| formula | case | functional | remark | E_seg relative to a substitutional site in bulk NiAl (negative if bound) [eV] |
|---|---|---|---|---|
| NiAl (CsCl prototype), Σ5 (210)[001] symmetric tilt GB, Cl on Ni site | solute swapped for a Ni atom 0.8 Å from the plane of the boundary, one per 0.73 nm² of boundary area | DFT-r2SCAN | not checked against measurements | -1.43 |